First-principles data

We ran HSE06 hybrid DFT on an As vacancy near the interface of pseudomorphic In$_{0.5}$Ga$_{0.5}$As on InP(001) (In$_{0.5}$Ga$_{0.5}$As side of interface 2, d = 9.6 Å, NN = 2 Ga + 2 In) (remark: one site in one model; one charge is only metastable; the defect moves or rebonds away from this site; not converged with the cell's size; this method missed its lab check) and found that its vertical CTL from q = -2 to q = -3 with respect to the In$_{0.5}$Ga$_{0.5}$As VBM is 1.19 eV, its E$_{rel}$ (q: -2 → -3, after the vertical transition) is 0.23 eV, its vertical CTL from q = -3 to q = -2 with respect to the In$_{0.5}$Ga$_{0.5}$As VBM is 0.74 eV, its E$_{rel}$ (q: -3 → -2, after the vertical transition) is 0.21 eV and its offset ΔQ of the potential energy minima in the configuration coordinate diagram, -2/-3 is 5.5 amu^½ Å.